Task: estimate the HSE06 result for a Ga vacancy near the interface of Al2O3 on GaN(0001) (depth 6.1 Å in GaN, interface 1 = Ga-polar (0001) GaN meeting Al2O3, 4 N nearest neighbours) (remark: one site in one model; a metastable level; the defect moves or rebonds away from this site; not converged with the cell's size; a broken-symmetry spin state; this method missed its lab check).
Answer: thermodynamic charge-state transition energy (+2/+1) from the valence band top of GaN 1.32 eV, CTL (+2/+1) depth below the GaN CBM 1.89 eV, E(+2/+1) − EV, with EV of amorphous Al2O3 1.69 eV and energy from the +2/+1 transition level up to the amorphous Al2O3 CBM 3.74 eV

Q: What does HSE06 give for interstitial hydrogen near the interfaces of SiO2 with the two polar faces of GaN (3.4 Å from interface 2 into the amorphous SiO2 layer, N-polar GaN(000-1) in contact with a-SiO2, +1 charge state bonded to 1 O, -1 charge state bonded to 1 Ga) (remark: one site in one model; includes a wider rearrangement of the stack; this method missed its lab check)?
A: The thermodynamic charge-state transition energy (+1/-1) from the valence band top of GaN is 3.18 eV, the CTL (+1/-1) depth below the GaN CBM is 0.03 eV, the E(+1/-1) − EV, with EV of amorphous SiO2 is 4.22 eV and the energy from the +1/-1 transition level up to the amorphous SiO2 CBM is 3.25 eV.